[DFT-r2SCAN] tetragonal CoCu2GeS4 in I-42m: maximum spin polarization of the current over all directions = 0.0 %, maximal altermagnetic spin-splitting energy = 0.00 eV, average altermagnetic spin splitting = 0.000 eV